Computed values

Within r2SCAN+rVV10 shifted to the HSE06 gap, ordered NaGa₀.₅Al₀.₅Te₂ (I4̄, tetragonal) is found to have a refractive index at 589 nm (across c) of 2.71 and a refractive index at 589 nm (along c) of 2.64.
Within HSE06, LiBa₂AsO (P2₁/m, monoclinic) is found to have a calculated band gap of 1.62 eV.